{"formula": "InGaSeTe", "sg": "R3m", "xc": "PBE+D3(BJ)", "hole effective mass (harmonic mean over directions) [mₑ]": 0.124, "G_VRH [GPa]": 16.58, "VRH Young's modulus [GPa]": 41.38, "elastic constant C11 [GPa]": 69.40, "elastic constant C12 [GPa]": 19.36}
{"formula": "InBr3", "sg": "C2/m", "case": "nanosheet, 1 layer", "xc": "LAK", "remark": "doubtful", "hole effective mass (harmonic mean over directions) [mₑ]": 0.963}